At the CCSD(T)//ωB97X-D3(BJ) level, the electron-induced cleavage of a free YCl$_2$(SH) molecule into neutral YCl$_2$, the SH⁺ fragment ion and 2 outgoing electrons (remark: not checked against measurements) shows a thermochemical threshold energy at 0 K of 14.38 eV. At the ωB97M-V//ωB97X-D3(BJ) level, the gas-phase DEA pathway from GaBr$_3$(C$_2$H$_4$) to Br plus a GaBr$_2$(C$_2$H$_4$)⁻ ion consisting of weakly bound subunits (remark: not checked against measurements) shows a thermochemical threshold energy at 0 K of 0.50 eV.